rev-vdW-DF2 run on CH2C(C)C* on Ru(0001) finished: d_min(C–Ru), adsorbate C to surface Ru = 1.99 angstrom, maximum C–C bond distance in the adsorbate = 1.50 angstrom, r(C–H) within the adsorbate = 1.10 angstrom